Calculated properties

Compound; Case; Functional; Remark; Mean energy of the lowest Ce f level in the conduction band (above the valence band edge) [eV]; Bottom of the lowest Ce f level in the conduction band (above the valence band edge) [eV]; Top of the lowest Ce f level in the conduction band (above the valence band edge) [eV]; Filling of the lowest Ce f level in the conduction band [%]; Share on Ce of the lowest Ce f level in the conduction band [%]
rutile GeO₂ (P42/mnm) doped with Ce on 2.08% of the Ge sites (7.5×10²⁰ cm⁻³); periodic array of neutral dopants, undoped r2SCAN lattice, site symmetry mmm, no SOC; LAK on r2SCAN geometries; "not checked against measurements; another form is close in energy, and other methods may prefer it"; 3.06; 3.00; 3.13; 0.0; 97